- aq. H₂O₂ oxidation of GeF₃-SiH₃ (Ge-Si bond, SiGe cluster model), with 3 extra water molecules treated explicitly, 1 mol L⁻¹ etchant, oxidation via a multistep mechanism: r2SCAN-D4/SMD//B3LYP-D4 (remark: this method missed its lab check; the change with temperature is unreliable; another path, with a much lower barrier, may be taken instead; ωB97M-V's barriers for Ge and SiGe are far above those from measured etch rates) log10 of the Eyring rate per bond in s⁻¹ (80 °C, 1 mol/L of etchant) 7.4
- aqueous cleavage of the Si-O bond of Si(OH)2-O in the ring Si(OH)2O(SiH2O)4 (a cluster model of SiO2) by HF with H3O⁺, reactants plus 3 explicit H2O, preformed etchant complex conc. 1 M, associative mechanism: ωB97M-V/C-PCM//B3LYP-D4 (remark: this method missed its lab check; the change with temperature is unreliable) log10 of the Eyring rate per bond in s⁻¹ (80 °C, 1 mol/L of preassociated etchant) -0.3
- attack of HF₂⁻ in water that breaks the Si-Si bond of Si(OSiH₃)(SiH₃)₂-SiH₃ (a model cluster for native-oxide-covered silicon), microsolvated by 3 additional H2O, c(etchant) = 1 mol/L, direct path without an adduct: r2SCAN-D4/SMD//B3LYP-D4 (remark: this method missed its lab check; the change with temperature is unreliable; B3LYP-D4 and ωB97M-V disagree, so the saddle may be misplaced; a lower path may exist) log10 of the Eyring rate per bond in s⁻¹ (80 °C, 1 mol/L of etchant) -3.1
- Si-O bond breaking by H2O, with assistance from NH₃, in the water-solvated Si(OSiH₃)₂(OH)-OSiH₃ cluster model of SiO₂, extra explicit waters: 3, etchant: 1 M, mechanism: associative: LC-ωPBE-D3(BJ)/SMD//B3LYP-D4 (remark: this method missed its lab check; the change with temperature is unreliable) log10 of the Eyring rate per bond in s⁻¹ (80 °C, 1 mol/L of etchant) 2.3
- wet-etch step in which aqueous HF₂⁻ breaks the Si-O bond of the SiO₂ cluster model Si(OH)F₂-OSiH₃, extra explicit waters: 3, etchant: 1 M, mechanism: associative: ωB97M-V/C-PCM//B3LYP-D4 (remark: this method missed its lab check; the change with temperature is unreliable) log10 of the Eyring rate per bond in s⁻¹ (80 °C, 1 mol/L of etchant) 6.8
- splitting of Si(OSiH₃)₂(CH₃)–OSiH₃ (a cluster mimicking low-k organosilica) at the Si–O bond by HCl under aqueous conditions, 3 extra explicit H2O, [preassociated etchant] = 1 M, direct route, no adduct: PBE0-D3(BJ)/SMD//B3LYP-D4 (remark: this method missed its lab check; the change with temperature is unreliable) log10 of the Eyring rate per bond in s⁻¹ (80 °C, 1 mol/L of preassociated etchant) -3.0
- aqueous cleavage of the Si-O bond of Si(CH3)-O at a corner of the cage Si4O6, whose other corners bear H (a cluster model of a low-k organosilicate) by water, 3 additional explicit water molecules, pure water, direct pathway without an adduct: LC-ωPBE-D3(BJ)/SMD//B3LYP-D4 (remark: this method missed its lab check; the change with temperature is unreliable) log10 of the Eyring rate per bond in s⁻¹ (80 °C, in pure water) -0.6, log10 of the Eyring rate per bond in s⁻¹ (160 °C, in pure water) 0.2
- ethylenediamine-assisted hydrolysis of the Si–N bond in the silicon nitride cluster model Si(NH₂)₃-NH₂ in aqueous solution, extra explicit waters: 3, etchant: 1 M, mechanism: associative: PBE0-D3(BJ)/SMD//B3LYP-D4 (remark: this method missed its lab check; the change with temperature is unreliable; ωB97M-V's Si-N barriers are far below those from measured etch rates) log10 of the Eyring rate per bond in s⁻¹ (80 °C, 1 mol/L of etchant) 3.5
- Si-N bond breaking by H2O, with assistance from H₃PO₄, in the water-solvated Si(CH₃)₃-NHSiH₃ cluster model of SiCN, microsolvated by 3 additional H2O, c(etchant) = 1 mol/L, direct path without an adduct: r2SCAN-D4/SMD//B3LYP-D4 (remark: this method missed its lab check; the change with temperature is unreliable; ωB97M-V's Si-N barriers are far below those from measured etch rates) log10 of the Eyring rate per bond in s⁻¹ (80 °C, 1 mol/L of etchant) 4.2, log10 of the Eyring rate per bond in s⁻¹ (160 °C, 1 mol/L of etchant) 4.0
- aqueous cleavage of the B-O bond of [B(OH)2F-OSiH3]⁻ (a cluster model of borosilicate glass) by H3PO4, 3 extra explicit H2O, [etchant] = 1 M, dissociative mechanism: LC-ωPBE-D3(BJ)/SMD//B3LYP-D4 (remark: this method missed its lab check; the change with temperature is unreliable) log10 of the Eyring rate per bond in s⁻¹ (80 °C, 1 mol/L of etchant) 5.6, log10 of the Eyring rate per bond in s⁻¹ (160 °C, 1 mol/L of etchant) 5.1
- splitting of the silicon–bromine bond of SiH(SiH₃)₂–Br (a cluster mimicking silicon etched with a halogen) by OH⁻ in water, microsolvated by 3 additional H2O, c(etchant) = 1 mol/L, direct path without an adduct: PBE0-D3(BJ)/SMD//B3LYP-D4 (remark: this method missed its lab check; the change with temperature is unreliable; rough, as its top isn't a saddle) log10 of the Eyring rate per bond in s⁻¹ (80 °C, 1 mol/L of etchant) 5.8
- Si-Si scission by H₂F₃⁻(aq) (Si model cluster: SiH(SiH₃)₂-SiH₃), extra explicit waters: 3, etchant: 1 M, mechanism: associative: PBE0-D3(BJ)/SMD//B3LYP-D4 (remark: this method missed its lab check; the change with temperature is unreliable) log10 of the Eyring rate per bond in s⁻¹ (80 °C, 1 mol/L of etchant) -6.3